DFT results

DFT (PBE) predicts that Br substituting for S (site 3 of 3) in Hf2SnS6 in P-3m1 (1 in 24) has a calculated gap between filled and empty levels of 0.000 eV.